Simulation summary

At the PBE+D3(BJ) level, SnHfSe₄ (C2/m) (+1.2% equibiaxial strain in (100)) shows a volume of 25.5 Å³ per atom.

According to DFT-PBEsol, RuV₂IrO₆ (R3) has a volume of 10.0 Å³ per atom.